Simulation summary

1. strontium silver antimonide SrAgSb (space group P63/mmc, #194): r2SCAN and r2SCAN+rVV10 static dielectric constant 24
2. magnesium zinc sulfide MgZn3S4 (space group I-42m, #121): r²SCAN static dielectric constant 8